## BaCuO2 [P4/mmm], neutral O vacancy, 32-atom cell, from the pure elements
DFT (PBEsol) results
formation enthalpy: 2.0 eV

## Ba3Sc2Bi4 (110) [C2/m], 13.8 Å film
HSE06 hybrid DFT results
computed minimum direct energy gap: 0.980 eV

## V3S4 (010) [C2/m], 4.8 Å film
r2SCAN meta-GGA results
remark: not the ground state
density of states within about 0.2 eV of the Fermi energy: 0.308 states/eV per atom
spin polarization around the Fermi energy: -31.37 %
maximum spin magnetic moment on a single atom: 2.065 Bohr magnetons

## Pd3Cu5 [Cmmm]
rSCAN results
density of states within about 0.4 eV of the Fermi energy: 0.460 states/eV per atom

## Pb7SnS6Se2 [P-1], O_i (q = 0), 32-atom cell
r²SCAN+rVV10 results
computed widest gap in the density of states around EF: 0.379 eV
computed E_LUMO − E_HOMO: 0.379 eV

## Ba3Hf3As5P [Cm]
MS0 results
density of states within about 0.4 eV of the Fermi energy: 0.158 states/eV per atom

## Ga3AsSb2 [Pmm2], Li_i (q = 0), 24-atom cell
PBEsol+D3(BJ) results
computed E_LUMO − E_HOMO: 0.000 eV

## wurtzite-stannite Cu2ZnGeS4 [Pmn21], Ti substituting for Cu, 1 in 8
HSE06 hybrid DFT results
computed widest gap in the density of states around EF: 1.217 eV
computed E_LUMO − E_HOMO: 1.217 eV
measured: undoped Cu2ZnGeS4 (wurtz-stannite, Pmn21): band gap 2.07 eV (indirect, E parallel to a, extrapolated to 0 K, polarised optical absorption)

## Ag4Al5 [C2/m], Pb_Ag (next to 5 Ag and 7 Al), 1 in 12
DFT (PBEsol) results
density of states within about 0.4 eV of the Fermi energy: 0.320 states/eV per atom

## Mo6Ag [Fmmm]
DFT (PBEsol) results
enthalpy of formation: 0.1 eV atom⁻¹

## CsCuCdS2 [Cmme]
r2SCAN meta-GGA results
ρ_calc: 4.536 g/cm^3
average nearest-neighbor distance ⟨dNN⟩: 2.514 Å
lattice parameter a: 6.569 Å
b: 14.32 Å
c: 5.806 Å
average S nearest-neighbor distance: 2.142 Å

## RbLiSnF6 [P312]
r²SCAN+SOC results
remark: doubtful
hole effective mass mh* harmonically averaged over directions: 8.281 m0

## Ba2GaSn6 [Fm-3m], Al_Ga, 1 in 4
DFT (PBEsol) results
density of states within about 0.4 eV of the Fermi energy: 0.546 states/eV per atom

## MgY2Cu2 (100) [P4/mbm], 11.4 Å film
HISS+SOC results
remark: doubtful
density of states within about 0.2 eV of the Fermi energy: 0.656 states/eV per atom

## MoNi2 (10-11) [P6/mmm], 10.2 Å film
DFT (PBEsol) results
density of states within about 0.2 eV of the Fermi energy: 1.009 states/eV per atom

## Ca2YAg (110) [P4mm], 12.9 Å film
r²SCAN+SOC results
remark: doubtful: it includes the strain energy of another functional's geometry
surface formation energy: 0.7 J m⁻²

## Ba2ScO4 (100) [I4/mmm], 10.3 Å film
r2SCAN meta-GGA results
workfunction: 4.6 eV

## FeIr2 [P-3m1]
MACE-MPA-0 (machine-learned potential) results
softest optical mode frequency at q = 0 (negative if unstable): 73.62 cm-1

## HfMo2O8 [P-3m1]
HSE06 hybrid DFT results
computed E_gap: 4.7 eV

## Ti4Co7Ge6 [Im-3m], Al substituting for Co (6-fold site), 1 in 14
SCAN+rVV10 results
density of states within about 0.4 eV of the Fermi energy: 0.762 states/eV per atom

## VWGeSi3 (010) [Amm2], 6.8 Å film
DFT (PBEsol) results
density of states within about 0.2 eV of the Fermi energy: 0.792 states/eV per atom
spin polarization around the Fermi energy: 1.31 %
maximum spin magnetic moment on a single atom: 0.746 Bohr magnetons

## BaLaAgS3 [C2/m], neutral Ag vacancy, 36-atom cell, from the pure elements
MS1 results
remark: doubtful: it includes the strain energy of another functional's geometry
formation enthalpy: 0.6 eV

## TiCu2Al [Fm-3m]
DFT (PBEsol) results
density of states within about 0.4 eV of the Fermi energy: 0.451 states/eV per atom

## V2IrC (11-20) [P6_3/mmc], 4.2 Å film
HSE06 hybrid DFT results
computed E_gap: 0.0 eV

## ordered Ge0.125Si0.875 [R-3m], B_Si (next to 6 Si), 1 in 28
HSE06 hybrid DFT results
density of states within about 0.4 eV of the Fermi energy: 0.383 states/eV per atom

## ordered GaAlTe1.5Se1.5 [P1]
PBEsol+D3(BJ) results
remark: doubtful: it includes the strain energy of another functional's geometry
enthalpy of formation: -0.4 eV atom⁻¹

## V3W2Mo3 (100) [Immm], 4.6 Å film
r²SCAN+SOC results
workfunction: 4.1 eV

## Rh4CoGa5 [P4/mmm]
r2SCAN meta-GGA results
remark: doubtful; without LO-TO splitting
maximum zone-center phonon frequency (no LO-TO splitting): 248 cm-1

## AgIn4AlSe8 [P-42m]
r2SCAN meta-GGA results
computed widest gap in the density of states around EF: 0.804 eV
computed E_LUMO − E_HOMO: 0.804 eV

## MgTi2C [R-3m], Si substituting for C, 1 in 7
HSE06 hybrid DFT results
ΔE_sub: 2.9 eV

## Mg2ZnO3 (010) [Ama2], 4.0 Å film
r²SCAN+D3(BJ)-ATM results
computed E_gap: 2.7 eV

## KNaPH [P3m1]
r2SCAN meta-GGA results
cell volume per atom: 23 A^3/atom